Simulation summary

VASP (PBEsol, Makov-Payne) gives HfO2 with an O vacancy on a threefold site next to Nb and La (Δμ(O) = −4 eV) a depth of the first electron of 1.78 eV, a relaxation energy of the first electron of 0.903 eV, an optical depth of the first electron of 2.68 eV, a correlation energy U of 0.453 eV and a binding energy of 1.08 eV.